When the RbSbTe₂ (11-20) surface (R3m, rhombohedral) (t_film = 4.4 Å) is calculated with GW (G₀W₀@PBEsol), the theoretical smallest direct gap is 3.154 eV.

When the (010) surface of K2Li2ThS4 (C2/m) (4.1 Å film) is calculated with GAM, the ionization energy is 4.73 eV.

When a neutral Sn vacancy (site 1 of 2) in Sn₆InCuAu₄ (R3, rhombohedral) (24-atom supercell) is calculated with r2SCAN meta-GGA, the mean outward shift of the defect site's first shell of neighbours is -0.488 Å and the largest shift of a host atom is 2.775 Å.

We ran DFT (PBEsol) on a neutral Pd-on-Fe antisite defect (next to 4 Fe, 6 Pd and 2 Pt) in Pd₂PtFe₃ (Cmmm, orthorhombic) (36-atom supercell) and found that its density of states within about 0.4 eV of the Fermi level is 0.786 states/eV per atom, its spin polarisation near the Fermi level is -46.12 %, its net spin moment of the cell is 56.38 μB and its largest spin moment on one atom is 3.016 μB.

When a freestanding sheet of Ag₂BrCl₃ (Pm, monoclinic) (3 ML) is calculated with HSE06+D3(BJ) (remark: doubtful), the work function is 7.24 eV.

When GaIn₃MgBa (P3m1, trigonal) is calculated with r2SCAN meta-GGA, the volume is 27.8 Å³ per atom.

When a neutral interstitial N atom in W₂Ta (I4/mmm, tetragonal) (27-atom supercell) is calculated with r2SCAN meta-GGA, the density of states within about 0.4 eV of the Fermi level is 0.340 states/eV per atom.

When the (001) surface of Ru3Rh2CoAl6 (Immm) (6.3 Å film) is calculated with HSE03 (remark: doubtful: it includes the strain energy of another functional's geometry), the surface energy is 2.39 J/m².

We ran r2SCAN meta-GGA on the (10-10) surface of La2Pd6Al (P-3m1) (19.8 Å film) and found that its density of states within about 0.2 eV of the Fermi level is 0.343 states/eV per atom.

When La₃CSb (Pm-3m, cubic) is calculated with SOGGA, the Poisson's ratio (Hill average) is 0.249, the longitudinal speed of sound in a polycrystal is 4.275 km/s, the transverse speed of sound in a polycrystal is 2.472 km/s and the elastic Debye temperature is 274.3 K.

We ran MS-PBEl on In substituting for Si (site 1 of 2) in TiMo2Si2C5 (P3m1) (1 in 8) (remark: doubtful: it includes the strain energy of another functional's geometry) and found that its substitution energy is 2.66 eV.

We ran MACE-MPA-0 (machine-learned potential) on Mo₄W₅Nb (P4/mmm, tetragonal) and found that its elastic constant C44 is 110.2 GPa, its Poisson's ratio (Hill average) is 0.328, its longitudinal speed of sound in a polycrystal is 5.925 km/s, its transverse speed of sound in a polycrystal is 3.001 km/s and its elastic Debye temperature is 396.9 K.

When the TaYN₂O (0 1 0) surface (Pmc2₁, orthorhombic) (t_film = 10.9 Å) is calculated with r2SCAN meta-GGA, the electron affinity is 2.77 eV.

We ran DFT (PBEsol) on a Na-on-Ba substitution in cubic ZrBaO₃ (1 of 8 replaced) and found that its substitution energy is 4.83 eV.

We ran DFT (PBEsol) on VNbP₈ (C2, monoclinic) and found that its formation energy is -0.42 eV per atom.

We ran HSE06 hybrid DFT on a neutral Si-on-Ge antisite defect in Ni₂Co₂GeSi₃ (Pm, monoclinic) (pure-element reservoirs, 32-atom supercell) (remark: doubtful: it includes the strain energy of another functional's geometry) and found that its formation energy is -0.51 eV.

We ran DFT (PBEsol) on the Cu₅Ni (11-20) surface (P-3m1, trigonal) (t_film = 5.0 Å) and found that its density of states within about 0.2 eV of the Fermi level is 0.618 states/eV per atom, its spin polarisation near the Fermi level is -31.53 % and its largest spin moment on one atom is 0.412 μB.

When a neutral Ti-on-Ta antisite defect (site 3 of 3) in TiTa₃C₃Si (Cm, monoclinic) (pure-element reservoirs, 24-atom supercell) is calculated with PET-OMAD-S (machine-learned potential), the formation energy is -0.57 eV.

When a film, in (110) orientation, of Cr₂W₆V₃ (~8 Å thick, indexed on the ordered crystal's axes) is calculated with PBEsol+DMFT, the largest lasting moment of a d shell in the paramagnet is 0.817 μB, the largest instantaneous moment of a d shell is 2.319 μB and the mass enhancement of the quasiparticles is 1.260.

We ran DFT-LDA on Pd₂Li (Fd-3m, cubic) and found that its density of states within about 0.4 eV of the Fermi level is 0.451 states/eV per atom.

When the AlGaIn₂S₆ (1 1 0) surface (C2/c, monoclinic) (t_film = 8.3 Å) is calculated with r2SCAN+rVV10, the electron affinity is 4.40 eV.

We ran BEEF-vdW on an Al-on-Si substitution (6-fold site) in Ni₆ZrSi₄ (P-6m2, hexagonal) (1 of 12 replaced) and found that its density of states within about 0.4 eV of the Fermi level is 0.528 states/eV per atom.

We ran DFT-LDA on a N-on-O substitution (site 2 of 6) in ZnMgO₂ (Pm, monoclinic) (1 of 16 replaced) (remark: doubtful: it includes the strain energy of another functional's geometry) and found that its substitution energy is 5.57 eV.

We ran DFT (PBEsol) on a neutral In vacancy in Al₄GaInSb₆ (Pm, monoclinic) (48-atom supercell) and found that its theoretical widest gap near the Fermi level is 0.418 eV and its theoretical gap between filled and empty levels is 0.000 eV.